Simulation summary

Crystal & Space group & System & Functional & Remark & Result \\
\hline
TaV$_5$C$_6$ & C2/m & - & DFT-HSE06 & - & calculated bandgap 0.00 eV \\
Fe$_7$InC$_2$ & Fm$\bar{3}$m & - & LAK & - & volume per atom 12.3 Å^3/atom \\
TiV$_3$ & Cmcm & (001) surface, 6.3 Å thick layer & DFT-HSE06 & - & density of states within about 0.2 eV of the Fermi energy 0.762 states/eV per atom \\
PdZn$_8$ & I4/mmm & neutral H$_\text{i}$ defect, simulation box of 27 atoms & DFT-r2SCAN & - & displacement d$_{max}$ of the most displaced host atom 0.122 Å \\
Lu$_2$CAt$_2$ & P$\bar{3}$m1 & two-dimensional crystal, 3L & rev-vdW-DF2 & - & density of states within about 0.2 eV of the Fermi energy 0.102 states/eV per atom \\
ordered Mg$_{0.75}$Zn$_{0.25}$O & P4/nmm & (100) surface, 4.5 Å thick layer & DFT-HSE06 & - & calculated bandgap 1.74 eV \\
Cr$_4$InAlC$_2$ & P$\bar{6}$m2 & (11$\bar{2}$0) surface, 7.2 Å thick layer & BEEF-vdW & doubtful: it includes the strain energy of another functional's geometry & specific surface energy 2.06 J/m2 \\
Ta$_5$Mo$_2$ & R$\bar{3}$m & - & EAM (force field) & - & Hill shear modulus 79.66 GPa; Hill-averaged Young's modulus 211.8 GPa; elastic stiffness coefficient c$_{11}$ 322.0 GPa; elastic stiffness coefficient c$_{12}$ 156.7 GPa; elastic stiffness coefficient c$_{13}$ 142.1 GPa; elastic stiffness coefficient c$_{33}$ 333.2 GPa \\
Sc$_4$O & Cmce & - & MACE-MPA-0 (machine-learned potential) & - & lowest zone-center optical phonon frequency (negative if imaginary) 107.0 cm⁻¹ \\
NaAgTl$_2$F$_6$ & R3 & O$_\text{F}$ defect (2-fold site), 1 of 18 replaced & DFT-PBEsol & - & total spin moment m$_s$ of the cell 1 μB; max. atomic spin moment m$_s$ 0.454 μB \\
ScCu$_4$In & F$\bar{4}$3m & Ni$_\text{Cu}$ defect, 1 of 16 replaced & DFT-r2SCAN & - & substitution energy 0.03 eV \\
ScHfPtPd & F$\bar{4}$3m & neutral Sc$_\text{Hf}$ defect, 32-atom cell, chemical potentials of the pure elements & DFT-HSE06 & doubtful: it includes the strain energy of another functional's geometry & defect formation energy -0.82 eV \\